First-principles data

- tetragonal Ba₃SiO₅(112)/cubic CdSe(110) interface: r²SCAN+rVV10 work of separation 0.56 J/m²
- Ta2IrPd6 (C2/m): DFT (r2SCAN) modulus of the iridium nuclear quadrupole coupling e²Qq/h 335 MHz, highest pure quadrupole resonance frequency of iridium 171 MHz